DFT results

formula & space group & theory & bulk modulus K [GPa] \\
\hline
NaAgAu$_{2}$F$_{8}$ & I422, no. 97 & PET-MAD-S 1.6 (machine-learned potential) & 44 \\